First-principles data

r2SCAN gives Be on Ga's site next to F on O's site in beta-Ga2O3 (space group C2/m) (charge +1, at a 4-fold site of Ga and a 3-fold site of O, C1 symmetry, atom: the defect's F, with 1 Be, 2 Ga and 1 O as neighbours) (remark: a nearby empty level may soften the modes too much) a highest single-atom vibrational wavenumber with all other atoms frozen of 272 cm-1, a ν̃_E (intermediate-stiffness axis, all other atoms fixed) of 254 cm-1 and an Einstein-oscillator wavenumber ν̃_E for one atom vibrating along its axis of smallest force constant in an otherwise rigid lattice of 246 cm-1.
r2SCAN gives the (Mn_Ga + S_N) complex in wurtzite gallium nitride (space group P63mc) (charge 0, Cs symmetry, atom: the defect's S, with 3 Ga and 1 Mn as neighbours) a highest single-atom vibrational wavenumber with all other atoms frozen of 384 cm-1, a ν̃_E (intermediate-stiffness axis, all other atoms fixed) of 381 cm-1 and an Einstein-oscillator wavenumber ν̃_E for one atom vibrating along its axis of smallest force constant in an otherwise rigid lattice of 351 cm-1.
r2SCAN gives the (V_Ca + F_i) complex in fluorite calcium fluoride (charge -1, C3v symmetry, atom: the defect's F, with 1 F as neighbours) (remark: the structure may be metastable in r2SCAN) a highest single-atom vibrational wavenumber with all other atoms frozen of 673 cm-1, a ν̃_E (intermediate-stiffness axis, all other atoms fixed) of 177 cm-1 and an Einstein-oscillator wavenumber ν̃_E for one atom vibrating along its axis of smallest force constant in an otherwise rigid lattice of 163 cm-1.
HSE06 at r²SCAN's lattice gives B on Be's site in wurtzite BeO (space group P63mc) (charge +1, C3v symmetry, atom: the defect's B, with 4 O as neighbours) a highest single-atom vibrational wavenumber with all other atoms frozen of 857 cm-1.